First-principles data

* Zr3Hf3CN3 (space group Cm, #8), bismuth incorporated on the hafnium sublattice (next to 3 N), 1 in every 9 substituted: r2SCAN meta-GGA cell length a 5.643 Å, lattice constant b 3.258 Å, unit-cell edge length c 16.23 Å, average distance from the dopant site to its 3 nearest neighbors 2.919 Å, change in average atomic volume 2.681 %
* AlZrSc (space group I4mm, #107), (110) face, 11.1 Å slab: HISS work function 3.66 eV
* Ta2SrBa3O9 (space group P-3m1, #164), sulfur incorporated on the oxygen sublattice (6-fold site), 1 in every 27 substituted: r2SCAN meta-GGA cell length a 6.038 Å, unit-cell edge length c 7.492 Å, average distance from the dopant site to its 2 nearest neighbors 2.538 Å, change in average atomic volume 2.352 %
* InSbTe2 (space group P4/mmm, #123), neutral antimony vacancy, supercell size: 32 atoms: HSE06 hybrid DFT calculated E_LUMO − E_HOMO 0.000 eV
* Zn2Na2RbCsS4 (space group C2, #5): SOGGA directionally averaged hole effective mass (harmonic mean) 0.773 m_0, ΔE_mix vs. C2/c CsNaZnS2 and C2/c RbNaZnS2 2.074 meV per atom
* SrMg2P2 (space group P-3m1): HSE06 hybrid DFT volume per atom 23.1 Å3/atom
* Pb7F12Br2 (space group P-6, #174): DFT-LDA calculated largest energy gap near the Fermi level 3.860 eV, calculated E_LUMO − E_HOMO 3.860 eV
* SnGaAuZr (space group Pmmm, #47), thallium incorporated on the gallium sublattice, 1 in every 8 substituted: r²SCAN+D3(BJ) electronic DOS in a window of about ±0.4 eV centered on the Fermi energy 0.402 states/eV per atom
* Ba2Ir2BGe2 (space group C2/m), (010) surface, 8.6 Å film: r2SCAN meta-GGA work function 3.52 eV
* AlAuCa (space group P4/nmm, #129), lead incorporated on the aluminum sublattice, 1 in every 8 substituted: DFT-LDA electronic DOS in a window of about ±0.4 eV centered on the Fermi energy 0.455 states/eV per atom
* Fe2Ge8As3P5 (space group P1, #1): r2SCAN meta-GGA volume per atom 18.1 Å3/atom
* GaRh5Y6 (space group Immm, #71), (001) face, 7.2 Å slab: HISS (remark: doubtful: it includes the strain energy of another functional's geometry) surface energy per unit area 1.34 J m⁻²
* Ag8As (space group I4/mmm, #139), palladium incorporated on the silver sublattice (next to 10 Ag and 2 As), 1 in every 24 substituted: r2SCAN meta-GGA energy of substitution -0.43 eV
* ZrSn4S6Se4 (space group P3m1), P substituting for S (site 4 of 6), 1 in 18: revPBE0 calculated largest energy gap near the Fermi level 1.628 eV, calculated E_LUMO − E_HOMO 1.628 eV, net μ_spin per cell 1 μ_B, maximum local spin moment 0.480 μ_B
* Ru3Ta, (0001) surface slab, approx. thickness 9 Å, Rh instead of the outermost Ru: DFT (PBEsol) average nearest-neighbor distance ⟨dNN⟩ 2.578 Å, vertical distance between the top and bottom atoms 6.489 Å, nearest-neighbour distance from a substitution site to the rest of the slab 2.608 Å
* Ni2Mo (space group P6/mmm, #191), (10-11) face, 10.2 Å slab: r²SCAN+rVV10 work function 4.90 eV
* ordered ZnS0.6Se0.4 (space group R3m, #160), phosphorus incorporated on the sulfur sublattice (site 2 of 3), with 11.1% phosphorus: DFT (PBEsol) (remark: doubtful) net μ_spin per cell 0.241 μ_B, maximum local spin moment 0.031 μ_B
* Ir3RuCa2Si4 (space group P-4m2, #115), neutral ruthenium vacancy, supercell size: 40 atoms: HSE06 hybrid DFT electronic DOS in a window of about ±0.4 eV centered on the Fermi energy 0.348 states/eV per atom
* Hf10VSnSb4 (space group C2), W substituting for Hf (6-fold site), 1 in 20: r²SCAN+SOC electronic DOS in a window of about ±0.4 eV centered on the Fermi energy 0.700 states/eV per atom
* NiCoBaP2 (space group I-4m2, #119), (100) face, 3.8 Å slab: r2SCAN meta-GGA electronic DOS in a window of about ±0.2 eV centered on the Fermi energy 0.777 states/eV per atom
* Cu4BaSe3 (space group Cmcm, #63): HSE06 hybrid DFT calculated largest energy gap near the Fermi level 0.690 eV, calculated E_LUMO − E_HOMO 0.690 eV
* Ga2Fe6N (space group P4/mmm, #123): PBEsol+DMFT maximum dynamically screened moment of a d shell in the paramagnetic state 1.886 μ_B, largest unscreened (instantaneous) d-shell local moment 2.387 μ_B
* HfZrS2Se2 (space group C2/m), sheet, 5 layers: HSE06+D3(BJ) calculated Eg (direct) 1.458 eV, directionally averaged hole effective mass (harmonic mean) 0.242 m_0
* Al3RhNb2 (space group P63/mmc, #194), (10-10) face, 13.5 Å slab: MS0 (remark: doubtful: it includes the strain energy of another functional's geometry) surface energy per unit area 1.99 J m⁻²
* Co2Ir3Mo (space group P-1, #2): DFT (PBEsol) speed of sound (longitudinal, polycrystalline) 5.649 km s⁻¹, vt (polycrystal) 3.157 km s⁻¹, ΘD (elastic) 443.8 K
* scheelite-type ZrSiO4: N12 incompressibility 246 GPa [experiment: ZrSiO4 (zircon, I41/amd): bulk modulus 225 GPa]
* Ag2TlAlS4 (space group I-4), Ge substituting for Al, 1 in 4: r2SCAN meta-GGA cell length a 5.827 Å, unit-cell edge length c 11.15 Å, average distance from the dopant site to its 4 nearest neighbors 2.253 Å, change in average atomic volume 1.348 %
* In2GeSTe2 (space group I4mm), As substituting for S, 1 in 5: DFT (PBEsol) cell length a 4.181 Å, unit-cell edge length c 17.74 Å, average distance from the dopant site to its 6 nearest neighbors 2.842 Å, change in average atomic volume 0.399 %
* ZnCd5S2Te4 (space group P1, #1), neutral sulfur vacancy (next to 4 Cd), supercell size: 24 atoms: HSE06 hybrid DFT average outward displacement of the defect's nearest neighbors -0.151 Å, maximum host-atom displacement 0.880 Å
* Sn2MnTiSr6O14 (space group Amm2, #38): r2SCAN meta-GGA formation enthalpy -2.80 eV per atom
* PtRh2 (space group I4/mmm, #139), (110) face, 9.5 Å slab: HSE12 electronic DOS in a window of about ±0.2 eV centered on the Fermi energy 0.826 states/eV per atom
* cubic K3Bi (space group Fm-3m), Si substituting for Bi, 1 in 8: DFT (PBEsol) energy of substitution 2.75 eV